Computed values

A neutral arsenic vacancy in KNa2Au3As2 (potassium sodium gold arsenide) (R-3m, No. 166) (32-atom cell) was studied in DFT-PBEsol (remark: doubtful), where its net μ_spin per cell equals 0.176 μ_B and its largest on-site spin moment equals 0.005 μ_B.